| Crystal | Symmetry | Method | Remark | Net moment [μB/atom] |
|---|---|---|---|---|
| InSiS | P-3m1 | r2SCAN+rVV10 | - | 0.00 |
| LuOsPd | P63/mmc | DFT (r2SCAN) | - | 0.00 |
| SnCdGeSb₂ | Imma, no. 74 | r2SCAN+rVV10 | - | 0.00 |
| SiPN₃ | Cc, no. 9 | DFT (r2SCAN) | - | 0.00 |
| Bi₂SnAgRb | P2, no. 3 | DFT (r2SCAN) | - | 0.00 |
| Mg6As | P-1 | DFT (r2SCAN) | - | 0.00 |
| V₂TaHf₂Mg₄N₉ | C2/m, no. 12 | DFT (r2SCAN) | - | 0.00 |
| Ni₈HgO₉ | R3̄m, no. 166 | r2SCAN+U | - | 0.00 |
| Co2Be9Ge | P-4m2 | DFT (r2SCAN) | - | 0.00 |
| Mo₄VTiZr₂N₃ | P4/mmm, no. 123 | DFT (r2SCAN) | - | 0.00 |
| LaCo2As3 | Pbcm | r2SCAN+rVV10 | the magnetic order is undecided | 0.14 |
| AlTaWO7 | Pnna | r2SCAN+rVV10 | - | 0.00 |
| GaFe₈Ge₂ | Immm, no. 71 | DFT (r2SCAN) | - | 1.83 |
| PdNbS₃ | C2/m, no. 12 | r2SCAN+rVV10 | - | 0.00 |
| HfTiC2 | R-3m | DFT (r2SCAN) | - | 0.00 |
| CoReB | Pnma, no. 62 | DFT (r2SCAN) | - | 0.00 |